## freestanding (111)-oriented Hf0.5Zr0.5O2 thin film 5 cation layers thick, cut from the ferroelectric orthorhombic Pca2_1 phase, P ∥ c, alternating Hf/Zr planes, 3 NH3(ads)/45 Å² on each face
r2SCAN+rVV10 results
remark: not checked against measurements; includes the effect of the field from its faces' net charge
excess stress per surface in the direction of the 7.14 Å cell edge (positive values tensile): -0.14 N/m
excess stress per surface transverse to the 7.14 Å cell edge (positive values tensile): 0.23 N/m
absolute in-plane excess shear stress per surface parallel to the 7.14 Å cell edge: 0.14 N/m

## 4H-SiC, defect pair of an oxygen interstitial and a hydrogen interstitial, 4H polytype, charge +1, Cs symmetry, local vibrational mode: the 6th highest of 7, in a phonon gap
DFT-r2SCAN results
proportion of the vibrational mode's kinetic energy localised on the oxygen of the defect: 0.47
fraction of the mode's kinetic energy on a C atom 1.09 Å from the defect's H atom: 0.09
fraction of the mode's kinetic energy on a Si atom 1.74 Å from the defect's O atom: 0.08
fraction of the mode's kinetic energy on a Si atom 1.75 Å from the defect's O atom: 0.05
proportion of the vibrational mode's kinetic energy localised on the hydrogen of the defect: 0.05
fraction of the mode's kinetic energy on a nearby Si atom (larger contribution of 2 such atoms): 0.02

## reactant complex of the gas-phase reaction Hf(N(CH3)2)3Cp + cyclo[OSiH2OSiH2] → Hf(OSiH2OSiH2N(CH3)2)(N(CH3)2)2Cp, singlet; second reactant: a molecular model of a siloxane ring of two Si; surface modeled: silica
ωB97M-V//ωB97X-D3(BJ) results
remark: not checked against measurements
relative enthalpy ΔH at 298 K (isolated reactants taken as zero): -71.8 kJ mol⁻¹

## gas-phase dissociative electron attachment e⁻ + GaEt2Cl → GaEt2⁻ + Cl
CCSD(T)//ωB97X-D3(BJ) results
remark: not checked against measurements
thermochemical threshold at 0 K: 3.62 eV

## non-crystalline In-Zn oxide of metal composition In:Zn = 1:1, In atom (neighbours O at 2.11, 2.21, 2.22, 2.51 and 2.60 Å; nearest metal Zn at 3.08 Å; 1.88 Å from the defect) with the most spin in its sphere at an O vacancy (charge +1; the missing O was bonded to 4 In; nearest metals In at 1.9 Å, In at 2.2 Å, In at 2.7 Å, In at 2.7 Å and Zn at 3.1 Å)
LAK on r2SCAN geometries results
remark: not checked against measurements; a learned potential made the glass; it may ionize in a larger cell; the isotropic part lacks core polarization; this form is never the stable one in HSE06
isotropic ¹¹⁵In HFCC: 3744 MHz
¹¹⁵In hyperfine coupling tensor principal component (smallest in magnitude): 3680 MHz
principal value of A(¹¹⁵In) with the second-largest magnitude: 3684 MHz
A_max(¹¹⁵In) (hyperfine principal value of largest magnitude): 3869 MHz

## isolated system of one neutral aluminum atom and one neutral cobalt atom, lowest-energy state found, with respect to the isolated atoms
scalar-relativistic r2SCAN results
remark: not checked against measurements
two-body interaction energy at 0.45 Å separation: 950.5 eV
two-body interaction energy at 0.5 Å separation: 700.0 eV
two-body interaction energy at 0.6 Å separation: 403.8 eV
two-body interaction energy at 0.7 Å separation: 245.6 eV

## quartz (SiO2) in P3221, platinum substitutional on silicon, net spin moment: 1 μB for charge +1, 2 μB for charge 0
HISS + one-dimensional multiphonon theory with HSE06 coupling results
remark: the spin is unsure; a lower electronic state was found; from an extrapolated curve; depends on where the coupling is taken; such values missed their lab check badly, and real capture can be far faster
hole capture cross section by direct multiphonon emission at 300 K for the defect in charge state 0: 3.6e-16 cm²

## gaseous Pt(C2H4)(CO)2, name: dicarbonyl(ethylene)platinum
binary-encounter-Bethe (BEB) theory on Hartree-Fock orbitals with an ωB97M-V threshold results
remark: not checked against measurements; Hartree-Fock's electronic state may differ from DFT's
total electron-impact ionization cross section Q_ion(10 eV): 0.112 Å²
total electron-impact ionization cross section Q_ion(12 eV): 0.733 Å²
total electron-impact ionization cross section Q_ion(15 eV): 2.24 Å²
total electron-impact ionization cross section Q_ion(20 eV): 5.02 Å²
total electron-impact ionization cross section Q_ion(30 eV): 9.97 Å²
total electron-impact ionization cross section Q_ion(50 eV): 14.4 Å²

## homonuclear pair of neutral palladium atoms in isolation, best candidate found for the electronic ground state
scalar-relativistic r2SCAN results
HOMO energy at 0.35 Å: -5.15 eV
HOMO energy at 0.4 Å: -5.11 eV
HOMO energy at 0.45 Å: -4.68 eV
HOMO energy at 0.5 Å: -5.45 eV
HOMO energy at 0.6 Å: -5.50 eV
HOMO energy at 0.7 Å: -4.95 eV

## thermal ALD, film: MoSi2, starting surface: tetragonal MoSi2(112), Si-terminated, pulse sequence: Mo(C6H6)2, Si2Cl6, H2, doses: 10 Pa for 2 s then 100 Pa for 10 s then 100 Pa for 10 s, with 5 s purges
a mean-field microkinetic model on r2SCAN+rVV10//rev-vdW-DF2 (worse than guessing on published processes) results
remark: this model missed its lab check; the model has no sink for the precursor's carbon, so any that stays limits growth; some by-products' volatility is assumed; no growth of MoSi2; that may be false, as this functional puts deposition too far uphill; the lack of growth may be false, as a ligand can't leave in the model
net Mo deposition per ALD cycle at 100 °C: 0.00 atoms/nm²
net Si deposition per ALD cycle at 100 °C: 0.00 atoms/nm²

## Al in Fm-3m, under uniaxial strain perpendicular to (111), in-plane lattice parameters fixed
DFT-r2SCAN results
remark: past the first instability in r2SCAN
lowest phonon frequency at 18% tensile strain (small-supercell wavevectors, translational modes excluded, negative if imaginary): -1.05 THz

## F_O in low-density a-InGaZnO4 (5.53 g/cm³), at an O site originally bonded to Zn at 2.07 Å, In at 2.09 Å, In at 2.15 Å, Zn at 2.17 Å, Fermi level at the conduction band minimum, against ½F2 and ½O2
DD-PBE0 results
remark: a learned potential made the glass; not checked against measurements; one site in one model; includes a lasting rearrangement of the glass
E_f (q = -1): -0.20 eV

## interstitial O at the metastable form of the coincidence interface of Al3Sc(111) with N-terminated wurtzite AlN(000-1), interfacial solute density of one atom per 1.16 nm², 4:13 surface cells in coincidence at 13.9°, AlN side strained by 3.2% and 3.2%
RPBE results
remark: not checked against measurements; an idealized interface, with no sites tried inside the AlN; the clean interface may be only metastable
energy of the solute at its most stable segregation site minus that at an interstitial site in bulk Al3Sc: -1.89 eV

## gaseous AlFCl, name: chlorofluoroaluminium
CCSD(T)//ωB97X-D3(BJ) results
remark: not checked against measurements
IP_vert: 9.11 eV
vertical electron affinity: 1.81 eV
adiabatic electron affinity E_ea: 2.20 eV
anion vertical detachment energy: 2.67 eV

## aqueous cleavage of the Hf-N bond of Hf(NH2)3-NHHf(NH2)3 (a cluster model of a nitrogen-rich nitride of Hf) by H3PO4, plus 3 explicit H2O, etchant conc. 1 M, route beginning with attachment of the incoming group to the metal
PBE0-D3(BJ)/SMD//B3LYP-D4 results
remark: this method missed its lab check; the change with temperature is unreliable; another path, with a much lower barrier, may be taken instead; the metal has fewer neighbors than in many solids, so may react far more easily than its film; the metal may hold too few waters; ωB97M-V's barriers on metals are below measured ones; forms with a further bridge, which can be much lower, were left out
log10 of the per-bond transition state theory rate in s⁻¹ at 80 °C in 1 M etchant: 2.0
log10 of the per-bond transition state theory rate in s⁻¹ at 160 °C in 1 M etchant: 4.1

## BuNH2 adsorbed on amorphous Si2N2O with 1.7 NH2, 3.4 OH and 3.4 NH per nm², adsorbed without dissociation, 0.85/nm²
r2SCAN+rVV10 results
remark: one small patch, and a learned potential made the glass; the surface is metastable, as it has a lower form
distortion energy of the surface on adsorption: 0.51 eV
molecular deformation energy on adsorption: 0.03 eV
interaction term of the adsorption energy, with adsorbate and surface in their deformed geometries: -1.52 eV
nonlocal correlation contribution to the adsorption energy (dispersion): -0.30 eV

## amorphous In-Ga-Zn oxide (In:Ga:Zn = 2:2:1), In atom (neighbours O at 2.16, 2.17, 2.23, 2.25 and 2.34 Å; H at 1.84 Å; nearest metal Ga at 3.19 Å; 1.84 Å from the defect) at interstitial H (charge -1; as H on metal; nearest metals In at 1.8 Å, In at 1.9 Å, Ga at 2.7 Å, Ga at 3.2 Å and In at 3.4 Å)
LAK ΔSCF on r2SCAN geometries results
remark: not checked against measurements; a learned potential made the glass; usually not the lowest form at this charge; without the cell's charged background, about 0.2 eV higher per unit of positive charge
In 3d chemical shift in binding energy, referenced to the average of all In sites in the defect-free film: -0.36 eV

## clean W(110), reaction [C4H11O3P]* + Mo(PhEt)2 → [C4H11O3P]Mo(PhEt)* + PhEt (Mo(PhEt)2 = bis(ethylbenzene)molybdenum) at a full inhibitor layer of butylphosphonic acid (bound by BuPO3H2 → PC4H10O3* + ½ H2; 5.4 per nm²), 1.48 nm² surface unit cell, gas-phase pressure of 10 Pa
transition-state theory on rev-vdW-DF2//r2SCAN+rVV10 results
remark: not checked against measurements; from a constrained structure, not a true saddle; the final products' energy is unknown; with estimated vibrations
log₁₀ of the net reaction rate per surface site (s⁻¹) at 150 °C, side reactions ignored: -78.2
log₁₀ of the net reaction rate per surface site (s⁻¹) at 250 °C, side reactions ignored: -63.9
log₁₀ of the net reaction rate per surface site (s⁻¹) at 350 °C, side reactions ignored: -54.1

## vapor-phase elimination of atomic Cl from CuCl(OH2) to give Cu(OH2)
CCSD(T)//ωB97X-D3(BJ) results
remark: not checked against measurements
energy required to break the bond at T = 0 K: 4.83 eV

## gaseous SnH3(vinyl), name: trihydrido(vinyl)tin
B2GP-PLYP-D3(BJ)//ωB97X-D3(BJ) results
remark: not checked against measurements; the ion is at best metastable
adiabatic electron affinity E_ea: -0.55 eV
anion vertical detachment energy: 0.82 eV

## TiSi2(111) in Fddd, outer planes as cut: Si/Si/Si/Ti at depths of 0.0/0.3/1.2/1.5 Å, axes: 4.8 × 8.3 × 8.5 Å
rev-vdW-DF2 results
remark: not checked against measurements
E_surf (at mid-range chemical potentials): 2.04 J m-2
E_surf (Si-poor limit): 2.07 J m-2
E_surf (Si-rich limit): 2.01 J m-2

## inward diffusion of F at the Si-terminated Mo3Si(110) surface, 1.5 F atoms/nm², from its most stable site up to 2.15 Å deep to that 2.15 to 4.3 Å deep
RPBE on rescaled rev-vdW-DF2 geometries results
remark: not checked against measurements
overall energy barrier without zero-point correction: 0.54 eV

## H at the Σ5 CSL twist boundary on the (001) plane of fcc Cu, solute coverage 1.56 atoms/nm²
RPBE results
remark: the same calculation in r2SCAN missed its lab check
min. E_seg, E(most stable segregation site) − E(most stable site in bulk Cu): -0.10 eV

## gaseous Ni(OMe)⁺, triplet, cation of: methoxonickel
PBE0-D3(BJ)//ωB97X-D3(BJ) results
remark: the singlet is spin-contaminated, so the true gap is probably about twice this
ΔE_elec(singlet − triplet): 0.36 eV

## AlNi in Pm-3m, free-standing (110) nanofilm (thickness 0.61 nm), 3 atomic layers thick, top surface covered by an ordered oxygen overlayer at 8.6 atoms nm⁻², T = 300 K, current ∥ [1-10]
PBEsol on rescaled r2SCAN geometries results
remark: not checked against measurements
ballistic conductance normalised to width: 3.21 G₀/nm
ballistic Landauer conductance per cross-sectional area G/A: 0.409 ×10¹⁵ S/m²
conductance per unit cross section relative to bulk in the ballistic limit: 0.397
relative conductivity σ/σ_bulk (constant-τ approximation, same τ for both): 0.223
ballistic conductance normalized to the clean-film value in the same crystallographic direction: 0.464

## Si segregant at the N-terminated Ru(0001)/TiN(111) coincidence interface, interfacial solute density of one atom per 1.01 nm², 16:13 surface cells in coincidence at 13.9°, TiN side strained by 0.3% and 0.3%
DFT-r2SCAN results
remark: this method missed its lab check; an idealized interface, with no sites tried inside the TiN
Rice-Wang strengthening energy per solute atom (positive = strengthening, negative = embrittling), solute remaining on the TiN surface: -0.59 eV
change in interfacial work of separation ΔW_sep per area, solute on the TiN side after fracture: -0.09 J m-2

## Ag in Fm-3m, [001]-oriented step edge on the (110) face, no reconstruction, monolayer-high, from the (650) vicinal surface with 15.8 Å wide terraces
RPBE on rescaled PBEsol geometries results
remark: the same calculation in r2SCAN+rVV10 missed its lab check; not converged with the slab's thickness or the k-mesh
ledge formation energy per edge repeat unit: 38 meV
formation energy per unit length of step edge: 9.0 meV/Å

## an isolated pair of neutral B and Fe atoms, lowest electronic state found, spin-unrestricted
scalar-relativistic MP2 results
remark: unlike r2SCAN's
number of spin-up minus spin-down electrons with the atoms 1.4 Å apart: 1

## Ga10NiLa2 in I4/mmm
DFT-r2SCAN results
unit cell dimension a: 4.342 angstrom
lattice parameter c: 26.097 angstrom
experiment: a = 4.292, c = 26.41 Å (Ce2NiGa10 type)

## Re3N in P-6m2
r2SCAN + Boltzmann transport results
remark: this method missed its lab check
λ_a at 295 K, electron mean free path from (ρλ)_a/ρ_ph,a: 6.22 nm
electron mean free path in the c direction at 295 K, as the ρλ product over the electron-phonon resistivity: 5.76 nm
λ_e along a (current-weighted, T = 295 K): 6.85 nm
current-weighted electron mean free path along the c axis at 295 K: 6.00 nm

## InMe3 adsorbed on hydroxylated rutile SnO2(110), with 4.7 terminal OH and 4.7 bridging OH per nm², adsorbed without dissociation, 0.78/nm²
RPBE-D3//r2SCAN+rVV10 results
remark: not checked against measurements; depends on the slab's thickness; at best metastable, as a reacted form is lower in r2SCAN+rVV10
binding energy to the surface (negative if bound): -0.65 eV

## graphite(0001) surface, one impact of a neutral 56 eV Ar atom, incident along the normal, aimed at a point 0.1 Å from the highest C atom, on a line that passes 0.10 Å from C at the top and 1.36 Å from C at the top, slab at 0 K, depths below the host's highest atom, negative above it
r2SCAN molecular dynamics results
remark: the total energy wasn't well conserved; one trajectory, not a mean
instantaneous slab kinetic energy (t = 170.4 fs): 24.01 eV
instantaneous slab kinetic energy (t = 414.2 fs): 16.08 eV